Calculated properties

compound & space group & theory & result \\
\hline
MnPd8Au2 & C2/m & r2SCAN meta-GGA & magnetisation 0.43 T; spin polarisation at Fermi level -48 % \\
rhombohedral PuI$_{2}$F & R3m, rhombohedral & r²SCAN+rVV10 & magnetisation 0.49 T \\
trigonal PuYNaBr$_{6}$ & P$\bar{3}$1c, trigonal & r²SCAN+U & magnetisation 0.23 T \\
Zr3Co7Cu2 & R-3m & r2SCAN meta-GGA & magnetisation 0.47 T; spin polarisation at Fermi level 24 % \\
Ni5Ir2GaSi2 & P4/mbm & r2SCAN meta-GGA & magnetisation 0.078 T; spin polarisation at Fermi level -36 % \\
monoclinic Zn$_{6}$Eu$_{11}$As$_{12}$ & C2/m, monoclinic & r²SCAN+rVV10 & magnetisation 1.29 T; spin polarisation at Fermi level 71 % \\
trigonal CrMg$_{2}$BaH$_{8}$ & P$\bar{3}$m1, trigonal & r2SCAN meta-GGA & magnetisation 0.18 T \\
YScFe10 & Pmmm & r2SCAN meta-GGA & magnetisation 1.61 T; spin polarisation at Fermi level -61 % \\
orthorhombic Ag$_{7}$CaF$_{12}$ & Immm, orthorhombic & r2SCAN meta-GGA & magnetisation 0.037 T; spin polarisation at Fermi level 1 % \\
monoclinic PuK$_{2}$O$_{3}$ & C2/m, monoclinic & r²SCAN+U & magnetisation 0.45 T \\
LaRh2Bi2 & P4/nmm & r2SCAN meta-GGA & magnetisation 0.048 T; spin polarisation at Fermi level -1 % \\
monoclinic EuRbGeS$_{4}$ & P2$_{1}$, monoclinic & r²SCAN+rVV10 & magnetisation 0.37 T; spin polarisation at Fermi level 96 % \\
trigonal CeCrAs$_{2}$O$_{8}$ & P$\bar{3}$, trigonal & r²SCAN+U & magnetisation 0.30 T \\
orthorhombic Ru$_{2}$Sc$_{7}$Se$_{2}$ & Imm2, orthorhombic & r2SCAN meta-GGA & magnetisation 0.026 T; spin polarisation at Fermi level -26 % \\
tetragonal CrZnMg$_{30}$O$_{32}$ & P4/mmm, tetragonal & r²SCAN+U & magnetisation 0.078 T \\
tetragonal Rh$_{4}$Ni & I4/m, tetragonal & r2SCAN meta-GGA & magnetisation 0.31 T; spin polarisation at Fermi level -2 % \\
cubic Ga$_{6}$FeY$_{2}$ & Fm$\bar{3}$m, cubic & r2SCAN meta-GGA & magnetisation 0.16 T; spin polarisation at Fermi level -26 % \\
monoclinic InPd$_{4}$Fe & C2/m, monoclinic & r2SCAN meta-GGA & magnetisation 0.48 T; spin polarisation at Fermi level -38 % \\
triclinic C$_{16}$H$_{20}$Cl$_{2}$CuN$_{8}$O$_{6}$ & P$\bar{1}$, triclinic & r²SCAN+rVV10 & magnetisation 0.024 T \\
monoclinic VNiCa$_{2}$O$_{6}$ & P2$_{1}$/m, monoclinic & r²SCAN+U & magnetisation 0.11 T; spin polarisation at Fermi level 100 % \\
tetragonal Ir$_{2}$Rh$_{5}$Mn & I4/mmm, tetragonal & r2SCAN meta-GGA & magnetisation 0.32 T; spin polarisation at Fermi level 17 % \\
rhombohedral Ni$_{8}$ScCa$_{3}$ & R3m, rhombohedral & r2SCAN meta-GGA & magnetisation 0.087 T; spin polarisation at Fermi level -29 % \\
orthorhombic PuGd$_{2}$O$_{6}$ & Immm, orthorhombic & r²SCAN+U & magnetisation 1.61 T \\
Ca2RhRuO6 & P21/c & r2SCAN meta-GGA & magnetisation 0.31 T \\